Computed values

magnesium silicide [Pnma, orthorhombic]
functional: r²SCAN
formation energy: -0.12 eV per atom
experiment: Mg2Si (cubic, Fm-3m): formation enthalpy -63.59 kJ/mol